AlSBr (P3m1, trigonal)
functional: PET-OMat-S+D3(BJ) (machine-learned potential)
heat of formation: -1.3 eV atom⁻¹

Ba2ZnCd3Al2Si2 (C2, monoclinic)
functional: r2SCAN+D3(BJ)
heat of formation: -0.3 eV atom⁻¹

CaRu2C2 (Fddd, orthorhombic)
functional: r2SCAN
heat of formation: -0.2 eV atom⁻¹

In2Ga3P2As3 (Imm2, orthorhombic)
functional: MACE-MPA-0 (machine-learned potential)
heat of formation: -0.3 eV atom⁻¹